Calculated properties

formula, symmetry, system, method, result
ordered ZnSe0.5S0.5, P-4m2, -, r2SCAN's bands fitted to HSE06's (with spin-orbit coupling), "band-gap energy of the bands employed, from HSE06 with spin-orbit coupling (SOC) 2.66 eV"
Hf2NbMn8Al, P3m1, -, "r2SCAN+DMFT at 600 K with a fixed double counting, paramagnetic, from the conductivity under 0.5 eV", plasma energy from the DMFT conductivity integrated up to 0.5 eV 4.16 eV
ordered RbIn0.5Al0.5F3, Fm-3m, -, HSE06 hybrid DFT, calculated minimum direct energy gap 5.38 eV; density 4.00 g/cm^3; energy relative to the most stable decomposition products 61 meV/atom
ThTiO4, I41/amd, (100) face, r2SCAN meta-GGA, surface energy 0.77 J m-2